{"compound": "BaPdN", "space_group": "P4_2/mmc", "system": "Cl_N center, on 1 of 8 sublattice sites", "method": "r2SCAN-L", "remark": "doubtful: it includes the strain energy of another functional's geometry", "substitutional energy [eV]": -1.02}
{"compound": "W2SSeTe2", "space_group": "P3m1", "system": "Cl_S center, on 1 of 4 sublattice sites", "method": "DFT-LDA", "remark": "doubtful: it includes the strain energy of another functional's geometry", "substitutional energy [eV]": 1.32}
{"compound": "alpha-tantalum hemicarbide", "space_group": "P-3m1", "system": "Au_Ta center, on 1 of 18 sublattice sites", "method": "mBEEF", "remark": "doubtful: it includes the strain energy of another functional's geometry", "substitutional energy [eV]": 3.14}
{"compound": "La2Ni2GeSi", "space_group": "P4mm", "system": "Ga_Si center, on 1 of 4 sublattice sites", "method": "r2SCAN-L", "remark": "doubtful: it includes the strain energy of another functional's geometry", "substitutional energy [eV]": 0.31}
{"compound": "Ni4Cu3Al", "space_group": "Pmm2", "system": "Sn_Al center, on 1 of 4 sublattice sites", "method": "DFT-LDA", "remark": "doubtful: it includes the strain energy of another functional's geometry", "substitutional energy [eV]": 1.72}
{"compound": "W2Ru5Co", "space_group": "Amm2", "system": "Zr_W center (site 1 of 2), on 1 of 8 sublattice sites", "method": "PET-OMAD-S (machine-learned potential)", "substitutional energy [eV]": -0.21}
{"compound": "NiAs-type barium oxide", "space_group": "P6_3/mmc", "system": "Rb_Ba center, on 1 of 18 sublattice sites", "method": "r2SCAN+D3(BJ)", "substitutional energy [eV]": 3.91}
{"compound": "Sr2Ag3Zn", "space_group": "Fmmm", "system": "Mg substituting for Zn, 1 in 6", "method": "r²SCAN", "substitutional energy [eV]": 0.36}
{"compound": "Mg3Sn2ZnO6", "space_group": "Pm", "system": "F_O center (next to 1 Mg and 3 Sn), on 1 of 24 sublattice sites", "method": "DFT-LDA", "remark": "doubtful: it includes the strain energy of another functional's geometry", "substitutional energy [eV]": 0.00}
{"compound": "Bi4Ta2O11", "space_group": "P-1", "system": "S_O center (site 4 of 11), on 1 of 22 sublattice sites", "method": "MACE-MPA-0+D3(BJ) (machine-learned potential)", "substitutional energy [eV]": 2.55}
{"compound": "lead(II,IV) oxide", "space_group": "Pbam", "system": "Se_O center (4-fold site), on 1 of 16 sublattice sites", "method": "GGA-PBEsol", "remark": "doubtful: it relaxed to a cell whose proportions differ from the given one's by over 8%", "substitutional energy [eV]": 2.25}
{"compound": "FeSi", "space_group": "Pm-3m", "system": "Au substituting for Fe, 1 in 16", "method": "GGA-PBEsol", "substitutional energy [eV]": 4.36}
{"compound": "Hf4SiP", "space_group": "P4/mcc", "system": "Ta_Hf center, on 1 of 16 sublattice sites", "method": "rev-vdW-DF2", "remark": "doubtful: it includes the strain energy of another functional's geometry", "substitutional energy [eV]": 0.57}
{"compound": "V13W3", "space_group": "Amm2", "system": "Mo_W center (next to 12 V and 2 W), on 1 of 6 sublattice sites", "method": "DFT-LDA", "remark": "doubtful: it includes the strain energy of another functional's geometry", "substitutional energy [eV]": -0.14}
{"compound": "barium magnesium fluoride", "space_group": "Cmcm", "system": "Cu_Mg center, on 1 of 4 sublattice sites", "method": "MS-B86bl", "remark": "doubtful: it includes the strain energy of another functional's geometry", "substitutional energy [eV]": 5.86}
{"compound": "HPbSeBr", "space_group": "C2/m", "system": "Te_Br center, on 1 of 6 sublattice sites", "method": "r2SCAN+rVV10", "substitutional energy [eV]": 2.43}
{"compound": "Cr3Si-type Nb3Si", "system": "Hf_Nb center, on 1 of 24 sublattice sites", "method": "SevenNet-0 (machine-learned potential)", "substitutional energy [eV]": -0.09}
{"compound": "Mo4Ge3Si5", "space_group": "P4mm", "system": "Nb_Mo center (site 4 of 4), on 1 of 16 sublattice sites", "method": "GGA-PBEsol", "substitutional energy [eV]": -0.10}
{"compound": "ZrNbSe2Te2", "space_group": "P2/m", "system": "Bi_Te center, on 1 of 8 sublattice sites", "method": "HSE06+D3(BJ)", "remark": "doubtful: the cells may differ in a second way, such as a distortion that only some of them made, so their differences needn't come from the stated change", "substitutional energy [eV]": 1.22}
{"compound": "V6GeSb", "space_group": "Pm-3", "system": "Si_Ge center, on 1 of 4 sublattice sites", "method": "GGA-PBEsol", "substitutional energy [eV]": -0.47}
{"compound": "GeSi4O10", "space_group": "Cm", "system": "S_O center (site 3 of 7), on 1 of 20 sublattice sites", "method": "DFT-LDA", "remark": "doubtful: it includes the strain energy of another functional's geometry", "substitutional energy [eV]": 3.80}
{"compound": "ScInGa2N4", "space_group": "C2/m", "system": "Si substituting for Ga, 1 in 8", "method": "GGA-PBEsol", "substitutional energy [eV]": 0.09}
{"compound": "Pt2Al3", "space_group": "P-3m1", "system": "Sn_Al center (11-fold site), on 1 of 27 sublattice sites", "method": "BEEF-vdW", "substitutional energy [eV]": 1.38}
{"compound": "tetragonal PbTiO3", "space_group": "P4mm", "system": "Sb substituting for Pb, 1 in 8", "method": "r2SCAN+rVV10", "remark": "doubtful", "substitutional energy [eV]": 1.46}
{"compound": "Mg3SSe2", "space_group": "Cc", "system": "Te substituting for S, 1 in 6", "method": "PBEsol+D3(BJ)", "remark": "doubtful: it includes the strain energy of another functional's geometry", "substitutional energy [eV]": 1.74}
{"compound": "Ni2AgCuIn8", "space_group": "P422", "system": "Fe_Ni center (site 2 of 2), on 1 of 4 sublattice sites", "method": "GGA-PBEsol", "substitutional energy [eV]": 0.86}
{"compound": "YbPdTl", "space_group": "P31m", "system": "Zn substituting for Tl, 1 in 9", "method": "HSE", "substitutional energy [eV]": 0.11}
{"compound": "Al2BP2As", "space_group": "P3m1", "system": "Sb_As center (next to 4 Al), on 1 of 8 sublattice sites", "method": "GGA-PBEsol", "substitutional energy [eV]": 1.51}
{"compound": "LaTlI", "system": "Sc_La center in a sheet, on 1 of 8 sublattice sites", "method": "r2SCAN+D3(BJ)", "remark": "doubtful: it includes the strain energy of another functional's geometry", "substitutional energy [eV]": 1.38}
{"compound": "Ga2AlP3", "space_group": "Pm", "system": "Si substituting for Al (site 1 of 2), 1 in 4", "method": "DFT-LDA", "remark": "doubtful: it includes the strain energy of another functional's geometry", "substitutional energy [eV]": 1.60}
{"compound": "BaBi3", "space_group": "Pm-3m", "system": "Sb_Bi center, on 1 of 24 sublattice sites", "method": "rev-vdW-DF2", "remark": "doubtful: it includes the strain energy of another functional's geometry", "substitutional energy [eV]": 0.05}
{"compound": "Ca3Al2P4", "space_group": "C2/c", "system": "Ge_P center (6-fold site), on 1 of 16 sublattice sites", "method": "MACE-MPA-0 (machine-learned potential)", "substitutional energy [eV]": 1.89}